Calculated properties

[r2SCAN+rVV10 with HSE06 band edges] I-42d AgGaTe2(110) on F-43m GaSb(110) (remark: not checked against measurements): band offset VBM(AgGaTe₂) − VBM(GaSb) = -0.52 eV, band offset CBM(AgGaTe₂) − CBM(GaSb) = -0.08 eV
[r2SCAN+rVV10 with HSE06 band edges] P4₁2₁2 TeO₂(100)/P4/nmm LiOH(001): band offset VBM(TeO₂) − VBM(LiOH) = 0.82 eV, band offset CBM(TeO₂) − CBM(LiOH) = -1.24 eV
[r2SCAN+rVV10 with HSE06 band edges] Fm3̄m Rb₂SnCl₆(100)/Fm3̄m CdO(100): band offset VBM(Rb₂SnCl₆) − VBM(CdO) = -1.55 eV, band offset CBM(Rb₂SnCl₆) − CBM(CdO) = 1.35 eV
[r2SCAN+rVV10 with HSE06 band edges] P4̄m2 InGaSb₂(100) [zincblende (110)]/P3̄m1 La₂O₂Se(0001): band offset VBM(InGaSb₂) − VBM(La₂O₂Se) = 1.47 eV, band offset CBM(InGaSb₂) − CBM(La₂O₂Se) = -1.68 eV
[r2SCAN+rVV10 with HSE06 band edges] C2/c ZnSiO₃(100)/Fd3̄m Si(111): band offset VBM(ZnSiO₃) − VBM(Si) = -3.20 eV, band offset CBM(ZnSiO₃) − CBM(Si) = 1.24 eV
[r2SCAN+rVV10 with HSE06 band edges] F4̄3m AlP(110)/P4̄m2 AlGaAs₂(112) [zincblende (110)], lattice match 2 (remark: not checked against measurements): band offset VBM(AlP) − VBM(AlGaAs₂) = -1.01 eV, band offset CBM(AlP) − CBM(AlGaAs₂) = -0.50 eV
[r2SCAN+rVV10] F4̄3m BeTe(110)/F4̄3m CdS(110): band offset VBM(BeTe) − VBM(CdS) = 1.18 eV
[r2SCAN+rVV10 with HSE06 band edges] Cmce Bi₂TeO₆(010)/I4/mmm Sr₃Ti₂O₇(001): band offset VBM(Bi₂TeO₆) − VBM(Sr₃Ti₂O₇) = -0.33 eV, band offset CBM(Bi₂TeO₆) − CBM(Sr₃Ti₂O₇) = -0.81 eV
[r2SCAN+rVV10 with HSE06 band edges] F4̄3m InP(110)/R3̄m RbSmS₂(101̄4) (remark: 4f levels left out): band offset VBM(InP) − VBM(RbSmS₂) = 1.08 eV, band offset CBM(InP) − CBM(RbSmS₂) = -0.63 eV
[r2SCAN+rVV10 with HSE06 band edges] P4̄m2 AlInP₂(100) [zincblende (110)]/Fm3̄m ZrO₂(110): band offset VBM(AlInP₂) − VBM(ZrO₂) = 3.12 eV, band offset CBM(AlInP₂) − CBM(ZrO₂) = 0.32 eV
[r2SCAN+rVV10 with HSE06 band edges] I4̄2d AgGaSe₂(101)/Ibam SiSe₂(010): band offset VBM(AgGaSe₂) − VBM(SiSe₂) = 1.09 eV, band offset CBM(AgGaSe₂) − CBM(SiSe₂) = -0.18 eV
[r2SCAN+rVV10 with HSE06 band edges] P4mm PbTiO₃(100)/P4/nmm ThOSe(001): band offset VBM(PbTiO₃) − VBM(ThOSe) = 0.88 eV, band offset CBM(PbTiO₃) − CBM(ThOSe) = 2.43 eV
[r2SCAN+rVV10 with HSE06 band edges] Fm3̄m Xe(110)/C2/m Al₂O₃(100): band offset VBM(Xe) − VBM(Al₂O₃) = -0.15 eV, band offset CBM(Xe) − CBM(Al₂O₃) = 0.18 eV
[r2SCAN+rVV10 with HSE06 band edges] I41/a SrZnF4(112) on P63mc CdSe(11-20): band offset VBM(SrZnF₄) − VBM(CdSe) = -3.52 eV, band offset CBM(SrZnF₄) − CBM(CdSe) = 2.68 eV
[r2SCAN+rVV10 with HSE06 band edges] F4̄3m BN(110)/P4̄m2 CdZnTe₂(100) [zincblende (110)]: band offset VBM(BN) − VBM(CdZnTe₂) = -2.30 eV, band offset CBM(BN) − CBM(CdZnTe₂) = 1.97 eV
[r2SCAN+rVV10 with HSE06 band edges] P6₃mc BeO(101̄0)/P6₃/mmc SrAgP(101̄0): band offset VBM(BeO) − VBM(SrAgP) = -5.19 eV, band offset CBM(BeO) − CBM(SrAgP) = 3.46 eV
[r2SCAN+rVV10 with HSE06 band edges] Pbca ZnSb(100)/P4mm PbTiO₃(100): band offset VBM(ZnSb) − VBM(PbTiO₃) = 0.84 eV
[r2SCAN+rVV10 with HSE06 band edges] F4̄3m BP(110)/F4̄3m GaN(110): band offset VBM(BP) − VBM(GaN) = 2.02 eV, band offset CBM(BP) − CBM(GaN) = 0.96 eV
[r2SCAN+rVV10 with HSE06 band edges] P21/c La2Si2O7(011) on F-43m BeSe(100): band offset VBM(La₂Si₂O₇) − VBM(BeSe) = -2.48 eV, band offset CBM(La₂Si₂O₇) − CBM(BeSe) = 1.13 eV
[r2SCAN+rVV10 with HSE06 band edges] P4̄m2 Si₃Ge(210) [diamond structure (310)]/P312 SrGeTeO₆(112̄0): band offset VBM(Si₃Ge) − VBM(SrGeTeO₆) = 3.92 eV, band offset CBM(Si₃Ge) − CBM(SrGeTeO₆) = -0.51 eV
[r2SCAN+rVV10 with HSE06 band edges] P6₃/mmc BaAgP(0001)/R3̄m NaLuS₂(0001): band offset VBM(BaAgP) − VBM(NaLuS₂) = 2.64 eV, band offset CBM(BaAgP) − CBM(NaLuS₂) = 0.13 eV
[r2SCAN+rVV10] F4̄3m GaSb(100)/P4̄m2 CdZnTe₂(001) [zincblende (100)], lattice match 4 (remark: not checked against measurements): band offset VBM(GaSb) − VBM(CdZnTe₂) = 0.43 eV, band offset CBM(GaSb) − CBM(CdZnTe₂) = -0.39 eV
[r2SCAN+rVV10 with HSE06 band edges] P21/m HfSe3(001) on R-3m La2GeI2(0001): band offset VBM(HfSe₃) − VBM(La₂GeI₂) = -0.62 eV, band offset CBM(HfSe₃) − CBM(La₂GeI₂) = -0.43 eV
[r2SCAN+rVV10 with HSE06 band edges] Pnna GeAsSe(001)/Fm3̄m NaH(100): band offset VBM(GeAsSe) − VBM(NaH) = -0.85 eV, band offset CBM(GeAsSe) − CBM(NaH) = -3.47 eV